Calculations on interstitial K in wurtzite ZnO with DD-RSH-CAM (remark: a lower state may be missing; this method missed its lab check) yield a q_max (stable charge states) of 1 e and a lowest stable net charge of 0.00 e. Calculations on an As dopant on a W site in 2H-WSe₂ with DD-RSH-CAM (remark: a further charge may be stable; this method missed its lab check) yield a q_max (stable charge states) of 0.00 e. Calculations on an Au dopant on a C site in 4H-SiC (2b site, CN = 4 (Si), d_avg = 1.88 Å) with r2SCAN with HSE06 band edges (remark: a further charge may be stable) yield a q_max (stable charge states) of 3 e and a lowest stable net charge of -1 e. With r2SCAN with HSE06 band edges, we obtain for In on Zn's site in zinc-blende ZnSe (space group F-43m) (remark: this method missed its lab check) a q_max (stable charge states) of 1 e and a lowest stable net charge of 0.00 e. Calculations on a Cl dopant on a F site in rutile MgF₂ (space group P4₂/mnm, #136) with HSE06 hybrid DFT (remark: a further charge may be stable; the carriers may be the host's own; a charge may not be stable) yield a q_max (stable charge states) of 2 e. With DD-RSH-CAM, we obtain for Zn on Ge's site in rutile GeO2 (space group P42/mnm) (remark: a further charge may be stable) a q_max (stable charge states) of 0.00 e and a lowest stable net charge of -2 e. Calculations on a Hf dopant on a Mo site in molybdenite (MoS₂) (space group P6₃/mmc, #194) with r2SCAN+rVV10 with HSE06 band edges yield a q_max (stable charge states) of 0.00 e and a lowest stable net charge of -2 e. Calculations on a Mg dopant on a Ga site in corundum-type Ga₂O₃ with DD-RSH-CAM (remark: the carriers may be the host's own; a charge may not be stable; this method missed its lab check) yield a q_max (stable charge states) of 1 e. Calculations on a Ta dopant on an Al site in zinc-blende AlP (space group F-43m, #216) with r2SCAN with HSE06 band edges yield a q_max (stable charge states) of 2 e and a lowest stable net charge of 0.00 e. Calculations on a F dopant on an O site in cuprite Cu₂O with HSE06 hybrid DFT (remark: this method missed its lab check) yield a q_max (stable charge states) of 1 e and a lowest stable net charge of -1 e. Calculations on a Mg dopant on an Al site in YAl₃N₄ (space group Cm, #8) (ordered compound, not a random alloy, Wyckoff site 2a, 4 × N at d_avg = 1.95 Å) with r2SCAN with HSE06 band edges (remark: a further charge may be stable; this method missed its lab check) yield a q_max (stable charge states) of 1 e and a lowest stable net charge of -1 e. With HSE06 hybrid DFT, we obtain for Mn on Ge's site in diamond-cubic Ge (space group Fd-3m) (remark: a further charge may be stable; this method missed its lab check) a q_max (stable charge states) of 0.00 e. Calculations on Cu on Be's site in wurtzite BeO (space group P63mc) with HSE06 hybrid DFT (remark: this method missed its lab check) yield a q_max (stable charge states) of 1 e. With HSE06 hybrid DFT, we obtain for a P dopant on a Ga site in ordered Ga₀.₁₂₅Al₀.₈₇₅N (space group Cm, #8) (chemically ordered alloy) (remark: a further charge may be stable) a q_max (stable charge states) of 2 e and a lowest stable net charge of 0.00 e. With r2SCAN+rVV10 with HSE06 band edges, we obtain for a Sn dopant on a Se site in α-As₂Se₃ (4e position, CN = 2 (As), average neighbour distance 2.41 Å) a q_max (stable charge states) of 2 e. Calculations on a Cr dopant on a Ge site in alpha-GeTe (space group R3m, #160) with DD-RSH-CAM (remark: a charge may not be stable; this method missed its lab check) yield a q_max (stable charge states) of 0.00 e and a lowest stable net charge of -1 e. Calculations on a B dopant on an O site in t-HfO₂ with r2SCAN with HSE06 band edges yield a q_max (stable charge states) of 5 e and a lowest stable net charge of -3 e. Calculations on interstitial Ru in cubic SrTiO₃ with DD-RSH-CAM (remark: a lower state may be missing; a further charge may be stable; this method missed its lab check) yield a q_max (stable charge states) of 4 e and a lowest stable net charge of 0.00 e. Calculations on an As dopant on a Sn site in tetragonal SnO with DD-RSH-CAM (remark: this method missed its lab check) yield a q_max (stable charge states) of 1 e and a lowest stable net charge of 0.00 e. Calculations on a Ge dopant on an Al site in ordered In₀.₇₅Al₀.₂₅As (space group P-43m, #215) (chemically ordered alloy) with DD-RSH-CAM (remark: this method missed its lab check) yield a q_max (stable charge states) of 1 e and a lowest stable net charge of 0.00 e. Calculations on interstitial Ag in beta-MoSi₂ (space group P6₂22, #180) with HSE06 hybrid DFT (remark: a charge may not be stable; a lower state may be missing; a further charge may be stable; this method missed its lab check) yield a q_max (stable charge states) of 1 e and a lowest stable net charge of -1 e. With DD-RSH-CAM, we obtain for interstitial W in cubic ZnTe (remark: a lower state may be missing; this method missed its lab check) a q_max (stable charge states) of 3 e and a lowest stable net charge of -2 e. Calculations on W on Sc's site in cubic Sc2O3 (space group Ia-3) (on the 8a site with 6 O neighbours at a mean 2.12 Å) with r2SCAN with HSE06 band edges yield a q_max (stable charge states) of 3 e and a lowest stable net charge of -1 e. Calculations on Mo on B's site in cubic BAs (space group F-43m) with r2SCAN with HSE06 band edges yield a q_max (stable charge states) of 1 e and a lowest stable net charge of -1 e.